* Al4Cr2Zr (I4/mmm), (1 0 1) surface plane, 3.9 Å slab: LDA calculated band gap 0.0 eV